compound & case & theory & remark & ⁶⁷Zn quadrupole coupling C_Q (eQV_zz/h) [MHz] \\
\hline
InGaZnO$_{4}$ in the amorphous phase & Zn atom (bonded to 4 O; 3.65 Å from the defect) at an O vacancy holding one H (charge +1; as H on metal; the missing O was bonded to 1 Ga and 2 Zn; nearest metals Zn at 1.9 Å, Zn at 2.1 Å, Ga at 2.1 Å, Zn at 2.8 Å and In at 3.3 Å) & LAK on r2SCAN geometries & such values missed their lab check; a learned potential made the glass; includes a lasting rearrangement of the glass & -24.3 \\
amorphous In-Zn oxide (In:Zn = 1:3) & Zn atom (bonded to 4 O; to 5 O without the defect; 2.75 Å from the defect) at an O vacancy holding one H (charge -1; as H on metal; the missing O was bonded to 1 In and 3 Zn; nearest metals In at 1.4 Å, Zn at 1.8 Å, Zn at 2.1 Å, Zn at 2.7 Å and Zn at 3.3 Å) & HSE06 on r2SCAN geometries & such values missed their lab check; a learned potential made the glass; it may ionize in a larger cell; metals trap two of the electrons, and in HSE06 such forms are almost never as stable as charge +1; the sign means little, as η is near 1 & -21.6 \\